LiVN<sub>2</sub> in I-42d, Zn on the Li site, 1 in 8
functional: HSE06
ΔE<sub>sub</sub>: 1.35 eV